CH3C* on the N-terminated ε-TaN(10-11) surface
functional: rev-vdW-DF2
nearest surface Ta distance from adsorbate C: 2.19 Å
d_C–C of the adsorbed species: 1.52 Å
longest C-H bond length in the adsorbate: 1.11 Å